Simulation summary

Li₂MnN₂ (No. 164), neutral V_N, 45-atom cell by r2SCAN -> total magnetic moment per cell 28 μB, largest single-site spin moment (m_max) 2.941 μB
perovskite KMgF3 (Pm-3m), Bi substituting for Mg, 25% Bi by r2SCAN -> total magnetic moment per cell 1 μB, largest single-site spin moment (m_max) 0.537 μB
GeSi2N4 (Pm), neutral N vacancy (site 2 of 8), 28-atom cell by r2SCAN -> total magnetic moment per cell 1 μB, largest single-site spin moment (m_max) 0.202 μB
O₄TiV (No. 65), neutral antisite vanadium on the Ti sublattice, 24-atom cell by PBEsol -> total magnetic moment per cell 4.999 μB, largest single-site spin moment (m_max) 0.997 μB
CdMgTe₂ (No. 156), neutral V_Mg, 36-atom cell by r2SCAN (remark: doubtful: the moment doesn't fit the electron count, so bands are partly filled on this k-mesh) -> total magnetic moment per cell 1.496 μB, largest single-site spin moment (m_max) 0.172 μB
CdMg₃O₆Zn₂ (No. 156), Ni_Zn (site 1 of 2), 1 in 6 by LDA (remark: doubtful: the moment doesn't fit the electron count, so bands are partly filled on this k-mesh) -> total magnetic moment per cell 2.125 μB, largest single-site spin moment (m_max) 1.520 μB
MoSeTe₃Ti (No. 156), Cl_Te (site 1 of 3), 16.7% Cl by rev-vdW-DF2 (remark: doubtful) -> total magnetic moment per cell 0.927 μB, largest single-site spin moment (m_max) 0.669 μB
ScGa2AlO6 (R3), Zr substituting for Sc, 1 in 4 by PBE (remark: doubtful) -> total magnetic moment per cell 0.366 μB, largest single-site spin moment (m_max) 0.040 μB
Al₂GaN₃ (No. 156), Mg_Al (site 1 of 4), 25% Mg by PBE (remark: doubtful: the moment doesn't fit the electron count, so bands are partly filled on this k-mesh) -> total magnetic moment per cell 0.889 μB, largest single-site spin moment (m_max) 0.554 μB
GaInSSe (No. 156), As_S (next to 3 In), 1 in 8 by PBE+D3(BJ) (remark: doubtful: the moment doesn't fit the electron count, so bands are partly filled on this k-mesh) -> total magnetic moment per cell 0.555 μB, largest single-site spin moment (m_max) 0.053 μB
stishovite (SiO2) (P42/mnm), F substituting for O, 12.5% F by r2SCAN -> total magnetic moment per cell 0.969 μB, largest single-site spin moment (m_max) 0.357 μB
ZnPS3 (C2/m), neutral S-on-P antisite, 30-atom cell by revPBE+D3(BJ) (remark: doubtful: the moment doesn't fit the electron count, so bands are partly filled on this k-mesh) -> total magnetic moment per cell 0.778 μB, largest single-site spin moment (m_max) 0.189 μB